DFT results

compound	space group	theory	result
K2NiF4-type K₂FeF₄	-	r²SCAN+U	effective mass of electrons 0.56 m_e
ZnCO3	Pnma	r2SCAN	band gap E_g neglecting spin-orbit coupling (r2SCAN) 4.50 eV
TlAuVCl₆	P1, No. 1	r²SCAN+U+rVV10	effective mass of electrons 7.80 m_e
NiPdIO₆	P4₂nm, No. 102	HSE06	calculated E_gap 0.00 eV
Y2TiZnAs2O2	P-4m2	r2SCAN	V/N 17.2 Å³/atom
BaLa5Bi6	C2/m	r²SCAN+rVV10	average Ba Bader charge 1.25 e; average La Bader charge 1.55 e; average Bi Bader charge -1.50 e
Ca₂Au₄InGa₃	P4̄m2, No. 115	r2SCAN	shear elastic modulus 20.3 GPa; Young's modulus 56.3 GPa; negative ratio of transverse to axial strain 0.38; crystal density 9.39 g/cm3; bulk modulus −V(∂P/∂V) 79.5 GPa; universal anisotropy factor A_U 0.34
C₈H₅F	P2₁, No. 4	r²SCAN+rVV10	shear elastic modulus 3.7 GPa; Young's modulus 9.9 GPa; negative ratio of transverse to axial strain 0.34; crystal density 1.38 g/cm3; bulk modulus −V(∂P/∂V) 10.1 GPa; universal anisotropy factor A_U 2.1
Sr₂ScTeO₆	R3̄, No. 148	r2SCAN	absorption cross section per unit volume of a small sphere in water from 400 to 700 nm 1.5 μm²/μm³; absorption cross section per unit volume of a small sphere in water from 700 to 1350 nm 3.3 μm²/μm³
Ba₂MgPt	R3m, No. 160	r²SCAN+rVV10	average volume of barium atoms by Bader partitioning 47.3 Å^3; average volume of magnesium atoms by Bader partitioning 14.4 Å^3; average volume of platinum atoms by Bader partitioning 47.2 Å^3
CaScPu₂O₈	Pmmn, No. 59	HSE06	calculated minimum direct band gap 2.66 eV
Na2Hg(CO3)2	R-3	r²SCAN + SOC	spin splitting of the valence band 0.00 meV; α (VB spin splitting) 0.00 eV Å; spin-orbit-induced spin splitting in the conduction band 0.00 meV; spin-splitting coefficient α_CB 0.00 eV Å
Y₂Ga₃Ge₂	C2/m, No. 12	r2SCAN	shear elastic modulus 50.3 GPa; Young's modulus 124 GPa; negative ratio of transverse to axial strain 0.23; crystal density 6.31 g/cm3; bulk modulus −V(∂P/∂V) 76.8 GPa; universal anisotropy factor A_U 0.31
Rb2Cu2Si8O19	P21/m	r2SCAN	B_0 34 GPa
Hf₃VP₄	P3m1, No. 156	r2SCAN	main component V_zz of the EFG tensor at V 2.42 ×10²¹ V/m²; quadrupole asymmetry parameter for vanadium 0.60; V quadrupolar coupling magnitude 3.05 MHz; highest ν_NQR(V) 0.628 MHz
CsCuH₂	R3̄m, No. 166	r2SCAN	formation energy from the elements -0.13 eV per atom
C₁₈H₈O₂S₂	P2₁/c, No. 14	r²SCAN+rVV10	S quadrupolar coupling magnitude 23.2 MHz; highest ν_NQR(S) 11.6 MHz
CaCu₆Ga₁₂	R3̄m, No. 166	r2SCAN	main component V_zz of the EFG tensor at Ca -3.24 ×10²¹ V/m²; quadrupole asymmetry parameter for calcium 0.00; Ca quadrupolar coupling magnitude 3.20 MHz; highest ν_NQR(Ca) 0.686 MHz; main component V_zz of the EFG tensor at Cu -0.26 ×10²¹ V/m²; quadrupole asymmetry parameter for copper 0.07
CsCuGaF₆	Imma, No. 74	r²SCAN+U	V/N 15.1 Å³/atom
V2W5	C2/m	r2SCAN	formation energy from the elements -0.09 eV per atom
Fe3Te3O9(TeO3)	P21/c	r²SCAN+U	hole eff. mass (b direction) 2.0 m_e
La₂Si₃O₉	P6₃/m, No. 176	r2SCAN	E(VB) − E(VB−1) 0.12 eV
Cs₂IrTe₃O₁₂	C2/m, No. 12	r2SCAN	Curie–Weiss temperature -25 K
MgCrF₆	R3̄, No. 148	r²SCAN+U shifted to the HSE06 gap	static refractive index n(0) 1.58; electronic contribution to the dielectric constant 2.49; refractive index at 589 nm 1.61; Δn (long-wavelength limit) 0.004; birefringence at 589 nm 0.005; ν_d 22